Computed values

Q: What does r2SCAN on HSE06 geometries give for a C_i center in baddeleyite (O2Zr) (charge +3, spin 1/2, about C1 symmetry, nucleus: Zr with 7 O at 2.02 to 2.37 Å, 4.56 Å from the atom with the most spin) (remark: this charge is never the stable one; the isotropic part lacks core polarization; in a test radical the isotropic part was over 25% off the all-electron value)?
A: The b(⁹¹Zr) (axial hf coupling, A∥ = a + 2b) is -0.94 MHz.

Task: estimate the PBEsol on HSE06 geometries result for a H_i-H_i pair in monoclinic HfO4Zr (Pc, monoclinic) (polar orthorhombic phase, Hf and Zr in alternate (001) planes, charge -1, spin 1/2, about C1 symmetry, nucleus: Zr with 1 H at 2.10 Å and 7 O at 2.10 to 2.37 Å, with the most spin) (remark: hardly checked against measurements for such a metal; this charge is never the stable one; the orbital term is left out, and may be large; the isotropic part lacks core polarization).
Answer: b(⁹¹Zr) (axial hf coupling, A∥ = a + 2b) -8.27 MHz